Calculated properties

rhombohedral RbBr₃ in #166 was studied in DD-r²SCANH with spin-orbit coupling, where its calculated bandgap equals 3.9 eV.